Simulation summary

Ca3ReO6 in P21/c by DFT-r2SCAN (remark: the magnetic order is undecided) => net magnetization 0.00 μB/atom
monoclinic lithium thallium fluoride (LiTlF2) in C2/c, #15 by DFT-PBE => net magnetization 0.00 μB/atom
Tm6InSn in Fm-3m by DFT-r2SCAN (remark: 4f moments left out) => net magnetization 0.41 μB/atom
cubic sodium aluminum hydride (NaAlH4) in P-43m, #215 by DFT-PBE => net magnetization 0.00 μB/atom
monoclinic intermetallic Ca4Au5Cd3 in Pm, #6 by DFT-r2SCAN => net magnetization 0.00 μB/atom
Na3Al5O9 in P-3m1 by DFT-r2SCAN => net magnetization 0.00 μB/atom
EuCuSi in Pnma by DFT-r2SCAN => net magnetization 0.00 μB/atom
monoclinic (SO2)(Cl2) in P2/c, #13 by rev-vdW-DF2 => net magnetization 0.00 μB/atom
orthorhombic silver aluminum oxide (AgAlO2) in Pna21, #33 by DFT-PBE => net magnetization 0.00 μB/atom
monoclinic (NO)(SO3Cl) in P21/c, #14 by r²SCAN+D4 => net magnetization 0.00 μB/atom
tetragonal double perovskite Sr2CdWO6 in I4/m by r²SCANh => net magnetization 0.00 μB/atom
GdNbC2 in P63/mmc by DFT-r2SCAN => net magnetization 1.78 μB/atom
Cs2Hg3Te4 in Pnma by r²SCAN+rVV10 => net magnetization 0.00 μB/atom
beta-Cd(OH)2 by r²SCAN+rVV10 => net magnetization 0.00 μB/atom
BaLuO2Cl in Pnma by DFT-r2SCAN => net magnetization 0.00 μB/atom
tetragonal cesium copper phosphide (CsCu2P4) in I4/mmm, #139 by DFT-r2SCAN => net magnetization 0.00 μB/atom
LaCuO3 in R-3c by DFT-r2SCAN => net magnetization 0.00 μB/atom
tetragonal strontium vanadium phosphide (SrV2P2) in I4/mmm, #139 by DFT-PBE => net magnetization 0.00 μB/atom
cubic ordered NiGa0.5Al0.5 in Fm-3m, #225 by DFT-r2SCAN => net magnetization 0.00 μB/atom
tetragonal SrSiN2 in I-42d, #122 by r²SCAN+rVV10 => net magnetization 0.00 μB/atom
tetragonal cesium rubidium calcium chloride (Cs3Rb2Ca2Cl9) in I4/mmm, #139 by r²SCAN+rVV10 => net magnetization 0.00 μB/atom
Ra2AcBiO6 in I4/m by DFT-r2SCAN => net magnetization 0.00 μB/atom
tetragonal uranium rhodium carbide (U4Rh2C3) in P4/mmm, #123 by DFT-PBE => net magnetization 0.00 μB/atom
orthorhombic thorium nickel silicide (ThNiSi2) in Cmcm, #63 by BEEF-vdW => net magnetization 0.00 μB/atom
orthorhombic BeGeN2 in Pna21, #33 by DFT-r2SCAN => net magnetization 0.00 μB/atom
Bi3ThO4F5 in P21/m by DFT-r2SCAN => net magnetization 0.00 μB/atom
tetragonal Fe3BN3 in P4mm, #99 by DFT-r2SCAN (remark: the magnetic order is undecided) => net magnetization 0.48 μB/atom
orthorhombic radium scandium niobium oxide (Ra2ScNbO6) in Cmm2, #35 by DFT-r2SCAN => net magnetization 0.00 μB/atom
La2NiCoO6 in P21/c by DFT-HSE06 => net magnetization 0.30 μB/atom
orthorhombic titanium nitride (Ti2N) in Pnma, #62 by DFT-r2SCAN => net magnetization 0.00 μB/atom
rhombohedral Pb2P2Se6 in R-3, #148 by r²SCAN+rVV10 => net magnetization 0.00 μB/atom
Rb2LuCl5 in Fddd by DFT-PBE => net magnetization 0.00 μB/atom